Simulation summary

[LAK on r2SCAN geometries] amorphous form of InGaZnO4, In atom (neighbours O at 2.14, 2.16, 2.18, 2.19, 2.23 and 2.27 Å; nearest metal Zn at 3.08 Å; 6.01 Å from the defect) at an O vacancy (charge +1; the missing O was bonded to 2 In, 1 Ga and 1 Zn; nearest metals Zn at 2.2 Å, In at 2.3 Å, In at 2.3 Å, Ga at 2.5 Å and Zn at 3.3 Å) (remark: not checked against measurements; a learned potential made the glass; the structure isn't a minimum in HSE06; it may ionize in a larger cell; the isotropic part lacks core polarization; this form is never the stable one in HSE06): ¹¹⁵In isotropic hyperfine coupling constant = 63.0 MHz, principal value of A(¹¹⁵In) with the smallest magnitude = 61.9 MHz, ¹¹⁵In HFCC (intermediate-magnitude principal component) = 61.9 MHz, largest-magnitude principal value of the ¹¹⁵In hyperfine tensor = 65.3 MHz